compound  space group  case  functional  remark  result
Pb$_3$S$_2$Se  P4/mmm, tetragonal  neutral V$_\text{Pb}$ (next to 6 S), supercell size: 24 atoms, reference: pure elements  mBEEF  doubtful: it includes the strain energy of another functional's geometry  formation energy 2.49 eV
Ta$_7$Mo  P2/m, monoclinic  W$_\text{Ta}$ (site 2 of 4), substitution level 1/28  HSEsol  -  density of states within about 0.4 eV of the Fermi level 0.902 states/eV per atom